Simulation summary

r²SCAN+rVV10 run on MoW2O9 (Cmmm), +1.5% uniaxial strain along [001] finished: energy difference ΔE with respect to the unstrained lattice = 5.862 meV per atom, uniaxial stress (+ tensile, − compressive) = 8.246 GPa
PET-OMat-S (machine-learned potential) run on VMoS3Se (P3m1) (remark: doubtful: it includes the strain energy of another functional's geometry) finished: enthalpy of formation = -0.82 eV atom⁻¹
PET-OMAD-S (machine-learned potential) run on HfZr2TiO8 (P2), pressurized to 3 GPa finished: cell volume per atom = 13.1 Å³/atom
PBE run on Na2NiTiO4 (P2/m), +0.75% equibiaxial strain in (100) (remark: doubtful) finished: mh* (harmonic average over directions) = 1.343 m₀
mBJ run on NaLiNb2O6 (R3), +2.4% biaxial strain in the (0001) plane (remark: doubtful) finished: mh* (harmonic average over directions) = 4.022 m₀
PBEsol run on LaAuCoGe2 (I-4m2) finished: net magnetic moment μ = 0.27 Bohr magnetons per atom
HSE06@PBE run on Sr5SnO6, sheet (remark: doubtful) finished: ionization energy = 2.41 eV
PBE run on Au3Cu3In2Sn (P3m1), using the Au3Ag3In2Sn cell parameters finished: electronic density of states near the Fermi level (within about 0.2 eV) = 0.445 states/eV per atom
BLYP run on NaAgF2 (P4/mmm) finished: C33 = 82.90 GPa, C44 = 19.95 GPa, VRH Poisson's ratio = 0.343, isotropic aggregate VP = 4.142 km s⁻¹, transverse elastic wave velocity in the polycrystal = 2.025 km s⁻¹, Debye temperature (elastic) = 272.0 K
Stillinger-Weber (force field) run on Hg5SeTe4 (I-4) finished: C44 = 18.39 GPa
PET-OMAD-S (machine-learned potential) run on Pb3GeSn2 (Imm2) finished: cell volume per atom = 35.8 Å³/atom
r2SCAN run on Mg2CdZnSe4 (P4/mmm), -2.25% equibiaxial strain in (110) finished: cell volume per atom = 20.2 Å³/atom
SevenNet-l3i5 (machine-learned potential) run on Pt2Ni2GeSi (Cm) (remark: doubtful: it relaxed to a cell whose proportions differ from the given one's by over 8%) finished: cell volume per atom = 14.8 Å³/atom
LDA run on Ge3Sn (P63mc) finished: enthalpy of formation = 0.06 eV atom⁻¹
r2SCAN run on TaMoIrCo5 (Amm2), +3% biaxial strain in the (001) plane (remark: doubtful) finished: net magnetic moment μ = 0.51 Bohr magnetons per atom
PBEsol run on HgZn3Se2Te2 (Pmm2), under uniaxial strain of +1.5% in the [100] direction, other dimensions fixed finished: wavenumber of the lowest-lying optical phonon at the Brillouin zone centre (negative if imaginary) = 24.76 1/cm